At the DFT (r2SCAN) level, CsScSe2 in C2/c shows a ⟨dNN⟩ (Sc site, 4-fold coordination) of 2.565 Å.
According to DFT (r2SCAN), CdScGaSe₂Te₂ in C2, monoclinic has a ⟨dNN⟩ (Sc site, 4-fold coordination) of 2.693 Å.
According to DFT (r2SCAN), LiScSTe in Cc, monoclinic has a ⟨dNN⟩ (Sc site, 4-fold coordination) of 2.620 Å.
According to hybrid DFT (HSE06), CuCdScS₃ in Cm, monoclinic has a ⟨dNN⟩ (Sc site, 4-fold coordination) of 2.452 Å.